DFT results

At the DFT (r2SCAN) level, Hf5Ru4Au (space group P4/mmm) shows a states at Fermi level with spin-orbit coupling of 0.32 per eV per atom. At the DFT (r2SCAN) level, tetragonal Fr2In3 (space group I4/mmm, #139) shows a states at Fermi level with spin-orbit coupling of 0.06 per eV per atom. According to r2SCAN+rVV10, Sr2Pd3Bi4 (space group Fmmm) has a states at Fermi level with spin-orbit coupling of 0.54 per eV per atom. At the r2SCAN+rVV10 level, tetragonal BaCuBiSb (space group P4/nmm, #129) shows a states at Fermi level with spin-orbit coupling of 0.50 per eV per atom. According to DFT (r2SCAN), Zr4Bi2AsP (space group P-3m1) has a states at Fermi level with spin-orbit coupling of 0.28 per eV per atom. At the DFT (r2SCAN) level, Y3Pd8Au (space group R3m) shows a states at Fermi level with spin-orbit coupling of 0.49 per eV per atom. At the DFT (r2SCAN) level, orthorhombic ScAu4In (space group Cmmm, #65) shows a states at Fermi level with spin-orbit coupling of 0.35 per eV per atom. At the r2SCAN+rVV10 level, trigonal CrTi2Te6 (space group P-3m1, #164) shows a states at Fermi level with spin-orbit coupling of 0.43 per eV per atom. According to DFT (r2SCAN), monoclinic Ca2ZrTaN4 (space group P2/m, #10) has a states at Fermi level with spin-orbit coupling of 0.20 per eV per atom and a cohesive energy with spin-orbit coupling of 6.16 eV/atom. According to DFT (r2SCAN), CaAuGa (space group Pnma) has a states at Fermi level with spin-orbit coupling of 0.42 per eV per atom. According to DFT (r2SCAN), orthorhombic Pt4SnSb3 (space group Pmm2, #25) has a states at Fermi level with spin-orbit coupling of 0.38 per eV per atom. According to DFT (r2SCAN), tetragonal Pt (space group I4/mmm, #139) has a states at Fermi level with spin-orbit coupling of 1.08 per eV per atom and a cohesive energy with spin-orbit coupling of 5.14 eV/atom. Experimentally, Pt (fcc, Fm-3m) has a cohesive energy of 564 kJ/mol (0 K). According to r2SCAN+rVV10, monoclinic Cs3PaNp2S6 (space group C2/m, #12) has a states at Fermi level with spin-orbit coupling of 0.38 per eV per atom. At the r2SCAN+rVV10 level, monoclinic NiIrSb6 (space group C2/m, #12) shows a states at Fermi level with spin-orbit coupling of 0.39 per eV per atom. At the DFT (r2SCAN) level, cubic HfRhCuIn (space group F-43m, #216) shows a states at Fermi level with spin-orbit coupling of 0.55 per eV per atom. At the DFT (r2SCAN) level, monoclinic Ba3Au4Zn7 (space group C2/m, #12) shows a states at Fermi level with spin-orbit coupling of 0.40 per eV per atom. At the DFT (r2SCAN) level, Cu5Au (space group P-62m) shows a states at Fermi level with spin-orbit coupling of 0.32 per eV per atom. According to DFT (r2SCAN), cubic HfMnRuRh (space group F-43m, #216) has a states at Fermi level with spin-orbit coupling of 0.55 per eV per atom and a cohesive energy with spin-orbit coupling of 5.78 eV/atom. At the DFT (r2SCAN) level, orthorhombic WRh6Zn5 (space group Cmmm, #65) shows a states at Fermi level with spin-orbit coupling of 0.37 per eV per atom and a cohesive energy with spin-orbit coupling of 4.32 eV/atom. At the r2SCAN+rVV10 level, orthorhombic Y5PtBi2 (space group Pnma, #62) shows a states at Fermi level with spin-orbit coupling of 0.51 per eV per atom. According to DFT (r2SCAN), rhombohedral Zr2MnIr3 (space group R-3m, #166) has a states at Fermi level with spin-orbit coupling of 0.77 per eV per atom and a cohesive energy with spin-orbit coupling of 6.40 eV/atom. At the DFT (r2SCAN) level, La3AuSn3 (space group C2/m) shows a states at Fermi level with spin-orbit coupling of 0.46 per eV per atom. At the DFT (r2SCAN) level, orthorhombic V14WRu (space group Cmmm, #65) shows a states at Fermi level with spin-orbit coupling of 1.23 per eV per atom and a cohesive energy with spin-orbit coupling of 5.01 eV/atom. At the DFT (r2SCAN) level, tetragonal Au2PtIn (space group P4/mmm, #123) shows a states at Fermi level with spin-orbit coupling of 0.51 per eV per atom.